Computed values

According to Meep, on r2SCAN, U3Ni3Sn4 (I-43d) (gap: HSE06) has a mask's difference in best focus between two pitches of 8.7 nm and a contrast of the mask's dense lines of 93.5 %.
At the Meep, on r2SCAN level, the iron selenide Fe3Se8 (R-3, rhombohedral) (gap: HSE06) shows a mask's difference in best focus between two pitches of 6.3 nm and a contrast of the mask's dense lines of 99.2 %.